r2SCAN+D3(BJ) gives v_Se^{0} (site 3 of 3) in W3VS5Se3 (P3m1) (supercell size: 36 atoms) a mean outward shift of the defect site's first shell of neighbours of -0.090 Å and a largest shift of a host atom of 0.098 Å.

HSE predicts that Ba3Ti2MnO9 (P-3m1) has a largest spin moment on one atom of 2.906 μB.

HISS gives Y5Sc4Rh4 (110) (I4/m) (slab thickness = 8.3 Å) a work function of 2.96 eV.

MACE-MPA-0 (machine-learned potential) gives Fe4Co3NiPt4 (Imm2) a volume of 13.1 Å³ per atom.

r²SCAN predicts that Mg2Pb2S3Se (Pm) has a lattice constant a of 6.875 Å, a lattice constant b of 3.969 Å and a lattice constant c of 7.061 Å.

PET-OMAD-S (machine-learned potential) predicts that Cu_Ag^{0} (next to 9 Ag and 3 Cu) in Ag8Cu (P-31m) (27-atom host supercell, Cu-rich regime) has a defect formation energy of 0.35 eV.

HSE gives Ni12AlAgCu2 (P-1) a density of states within about 0.4 eV of the Fermi level of 0.296 states/eV per atom, a spin polarisation near the Fermi level of -28.04 % and a largest spin moment on one atom of 0.974 μB.

HISS+SOC gives ZnInNO (010) (Pmc2_1) (slab thickness = 11.6 Å) an electron affinity of 4.84 eV.

r2SCAN+D3(BJ) predicts that SrLa2SnO6 (001) (P2_1/c) (slab thickness = 9.0 Å) has a calculated smallest direct gap of 2.525 eV.

GGA-PBEsol gives Ti_Ba in scheelite-type BaWO4 (I4_1/a) (1 out of 4) (remark: doubtful: differences from other cells or methods may come from unequal k-meshes, smearings or other settings) a largest spin moment on one atom of 0.783 μB.

HSE gives IrRh2Ni2Al5 (11-20) (R3m) (slab thickness = 8.3 Å) a density of states within about 0.2 eV of the Fermi level of 0.319 states/eV per atom.

r2SCAN+D4 predicts that Be2HgZnS4 (Cm) has a hole mass (harmonic mean over directions) of 0.542 m_e.

r²SCAN gives Pt_Al in purple plague (AuAl2) (1 out of 16) a density of states within about 0.4 eV of the Fermi level of 0.329 states/eV per atom.

rVV10 gives a sheet of Bi2Se2Te (R3m) (2 layers) (remark: doubtful) an electron affinity of 4.76 eV.

DFT-LDA predicts that Nb2CN (Imm2) has a density of states within about 0.4 eV of the Fermi level of 0.508 states/eV per atom.

GGA-PBEsol gives FeIrCo4 (Pmmm) (remark: not the ground state) a longitudinal speed of sound in a polycrystal of 5.621 km/s, a transverse speed of sound in a polycrystal of 3.103 km/s and an elastic Debye temperature of 460.6 K.